First-principles data

interstitial C near the interface of SiO2 on the polar faces of 4H-SiC (model 3), 5.4 Å into the 4H-SiC from interface 2, the C face, (000-1), of 4H-SiC against SiO2, bonded to 1 C + 2 Si at charge +2, bonded to 4 Si at charge -2
functional: r2SCAN meta-GGA
remark: one site in one model; shallow levels aren't counted; the defect moves or rebonds away from this site; its depth differs with its charge
stable charge state in the p-type limit (E_F at the top of the 4H-SiC valence band): 2 e
stable charge state for E_F at the 4H-SiC conduction band minimum: -2 e